Simulation summary

Q: What does vdW-DF-C09 give for a sheet of CdSnSeTe (R3m) (4 layers) (remark: doubtful)?
A: The vacuum work function is 4.57 eV.

Q: What does r2SCAN give for the (100) surface of AlBiO4 (Cmmm) (9.7 Å film)?
A: The vacuum work function is 7.11 eV.

Task: estimate the HSE06 result for Ni4PdS8(001) surface (F-43m, #216) (14.2 Å film).
Answer: vacuum work function 5.69 eV

Task: estimate the vdW-DF result for a (100)-oriented film of BiSnIn (about 9 Å thick, with Tl for the outermost In).
Answer: vacuum work function 3.78 eV

Q: What does GAM give for Ga6Ni5(001) surface (Immm, #71) (17.8 Å film)?
A: The vacuum work function is 4.44 eV.

Task: estimate the HSE06 result for Sn2AlTi5(100) surface (I4/mcm, #140) (10.5 Å film).
Answer: vacuum work function 4.36 eV

Q: What does HSE06 give for a (111)-oriented film of GaRh3 (about 13 Å thick, with Pt for the outermost Ga)?
A: The vacuum work function is 5.20 eV.

Q: What does GAM give for ZnAuNi2(100) surface (Pmmn, #59) (10.6 Å film)?
A: The vacuum work function is 4.74 eV.

Q: What does HISS give for the (10-10) surface of Ba2Mg6Sn3 (P-62m) (7.6 Å film) (remark: doubtful)?
A: The vacuum work function is 3.14 eV.

Task: estimate the BEEF-vdW result for In2Pt4YCa(11-20) surface (P-6m2, #187) (11.3 Å film).
Answer: vacuum work function 4.11 eV

Task: estimate the LDA result for Pt2IrMo3(100) surface (P2/m, #10) (9.7 Å film).
Answer: vacuum work function 5.16 eV

Task: estimate the HSE06 result for Zn3Ir3Mg2(010) surface (Amm2, #38) (11.8 Å film) (remark: doubtful).
Answer: vacuum work function 4.50 eV

Task: estimate the HSE06 result for Au8Pd(110) surface (I4/mmm, #139) (12.2 Å film).
Answer: vacuum work function 5.05 eV

Q: What does r2SCAN give for Ni5Nb3Sb5(100) surface (C2, #5) (13.8 Å film) (remark: doubtful: the k-mesh, or the interpolation on it, may be too coarse)?
A: The vacuum work function is 4.46 eV.

Task: estimate the HSE12s result for Pd6La2B(0001) surface (P-3m1, #164) (15.9 Å film).
Answer: vacuum work function 3.76 eV

Task: estimate the r2SCAN result for the (110) surface of TaAu5 (C2/m) (11.1 Å film).
Answer: vacuum work function 4.97 eV